Calculated properties

Task: estimate the r2SCAN-L result for trigonal VTaN in No. 157.
Answer: ΔH_f -0.97 eV per atom

Q: What does r2SCAN give for monoclinic Ni3CoLa4Ca2 in No. 8 ((001) plane strained biaxially by -2%) (remark: without LO-TO splitting)?
A: The top zone-centre optical mode is 179 1/cm.